gamma-Ni, ε = -2.25% along [110], all other strain components zero by EAM (force field) → energy relative to the unstrained cell 6.035 meV/atom, uniaxial stress, positive in tension -8.224 GPa
18R-ZnS, -1% uniaxial deformation along [0001] by PET-MAD-S 1.6 (machine-learned potential) → energy relative to the unstrained cell 0.720 meV/atom, uniaxial stress, positive in tension -1.189 GPa
Ga2PAs (space group Cm, monoclinic), biaxially strained by +4.5% in the (001) plane by PET-OMAD-S (machine-learned potential) → energy relative to the unstrained cell 32.42 meV/atom, mean in-plane stress, positive in tension 5.131 GPa
Ti2Pb4Sb2O13 (space group Imm2, orthorhombic), biaxially strained by -1.5% in the (100) plane by PET-OMat-S (machine-learned potential) → energy relative to the unstrained cell 4.857 meV/atom, mean in-plane stress, positive in tension -3.805 GPa